{"formula": "amorphous InGaZnO4 (cooled at 270 K/ps)", "case": "In atom (bonded to 6 O; 3.85 Å from the defect) at interstitial H (charge +1; as a hydroxyl; nearest metals Zn at 2.6 Å, Ga at 2.7 Å, In at 2.7 Å, Zn at 2.7 Å and Zn at 2.8 Å)", "xc": "DFT (r2SCAN)", "remark": "such values missed their lab check, which had only other elements; a learned potential made the glass; the sign means little, as η is near 1", "C_Q(¹¹⁵In) [MHz]": 148, "electric-field-gradient (EFG) asymmetry η": 0.98}